DFT results

Calculations on CsPbI2Br (Pmmm, orthorhombic) (started as Pmmm) with r2SCAN meta-GGA (remark: doubtful: it includes the strain energy of another functional's geometry) yield a formation enthalpy of -1.37 eV per atom.
With revPBE, we obtain for vacancy-ordered double perovskite K2PtBr6 (Fm-3m) a formation enthalpy of -1.00 eV per atom. In experiments on it, the formation enthalpy is -1040 kJ/mol (single crystal, 298 K).